1. B2 TiRu, niobium substitutional on ruthenium, with 25% niobium: optPBE-vdW average DOS within approximately ±0.4 eV of the Fermi level 0.863 states/eV per atom
2. PdNb2S2Se4 in C2/m: optB88-vdW average DOS within approximately ±0.4 eV of the Fermi level 0.211 states/eV per atom
3. CaPt4Ga6 in P-6m2: r²SCAN+SOC average DOS within approximately ±0.4 eV of the Fermi level 0.360 states/eV per atom
4. TaMoSi2C4 in P3m1, scandium substitutional on molybdenum, 1 out of 4: r²SCAN average DOS within approximately ±0.4 eV of the Fermi level 0.331 states/eV per atom